DFT results

1. MoNa2O4V in C2/m, +3% biaxial strain in the (010) plane, other dimensions held: PBEsol (remark: doubtful) magnetic moment per atom 0.10 μB/atom
2. NbO4Ru in Cmmm, +0.8% biaxial strain in the (100) plane: PBE magnetic moment per atom 0.18 μB/atom
3. Hf3Mo2CrN6 in P3m1, +2% uniaxial strain along [11-20]: PBEsol (remark: not the ground state) magnetic moment per atom 0.17 μB/atom
4. Ba2FeO6Ti in P4/mmm: WC magnetic moment per atom 0.35 μB/atom
5. ordered TiCl1.5Br1.5, atomically thin sheet: PBEsol+U magnetic moment per atom 0.25 μB/atom
6. F9FeK3Mn2 in P63/mmc: PBE+U magnetic moment per atom 0.00 μB/atom
7. CoRh in Pm-3m: WC magnetic moment per atom 1.51 μB/atom
8. V2RuB2 in P4/mnc: PBE magnetic moment per atom 0.00 μB/atom
9. MnFeCo3Pd3 in P4mm, +1.6% biaxial strain in the (001) plane: PBE magnetic moment per atom 1.62 μB/atom
10. Cs2MnTe2 in Ibam, -4.5% uniaxial strain along [010], other dimensions held: SCAN magnetic moment per atom 1.00 μB/atom
11. Se8TaTi2V in Cmm2: PBE+U magnetic moment per atom 0.17 μB/atom
12. LiCrSi2O6 in C2/c, spins alternating (001) planes: PBE+U magnetic moment per atom 0.00 μB/atom
13. CdFeC2O6 in R-3, on the lattice of CaCdC2O6: mBJ magnetic moment per atom 0.40 μB/atom
14. Mn3SiTi2 in P63/mmc: PBE magnetic moment per atom 0.00 μB/atom
15. CuVP2O8 in P21/m: PBE+U magnetic moment per atom 0.00 μB/atom
16. Sb2RuFeO6 in R3: r2SCAN magnetic moment per atom 0.41 μB/atom